DFT results

LaAlP$_2$O$_6$ (R$\bar{3}$m), P = 5 GPa; LC-ωPBE; calculated energy band gap 9.65 eV